Computed values

RPBE on rescaled r²SCAN geometries predicts that a free-standing 1.34 nm thick (010) film of NiSi in Pnma (8 atomic layers) has a density of states at the Fermi level of 0.366 states/(eV atom).